Computed values

Formula, Symmetry, Case, Functional, Remark, Electron work function [eV], experimental value
Nb2Mo3(100) slab, C2/m, 19.4 Å film, r2SCAN meta-GGA, -, 4.0, -
LiZn, -, "(111) film, about 14 Å thick, with Cu for the outermost Li", DFT (PBEsol), -, 4.4, -
PtNiSi2(010) slab, Pmc2_1, 5.8 Å film, DFT (PBE), -, 4.8, -
Ni2Al5(100) slab, C2/m, 13.3 Å film, DFT-LDA, -, 4.0, -
W3MoSi8, Immm, "(010) surface, 11.8 Å film", DFT (PBE), -, 4.5, -
ordered Hf0.5Ti0.5N(001) slab, Pmmn, 6.2 Å film, DFT (PBE), -, 3.4, -
CdZnNF, P3m1, "(11-20) surface, 10.2 Å film", DFT (PBEsol), -, 4.6, -
Nb4AlTe8(001) slab, F-43m, 16.9 Å film, DFT (PBE), -, 4.8, -
TiTaGe2Si2, C2, "(100) surface, 4.3 Å film", DFT (PBEsol), -, 4.4, -
MgPb(11-20) slab, R-3m, 7.1 Å film, DFT (PBEsol), -, 3.6, -
tetragonal MoO2(001) slab, -, 8.0 Å film, DFT (PBE), -, 4.0, MoO2 (P21/c): work function 5.9 eV (photoemission spectroscopy)
LiPd2Sn(110) slab, Fm-3m, 4.4 Å film, r2SCAN meta-GGA, doubtful, 4.1, -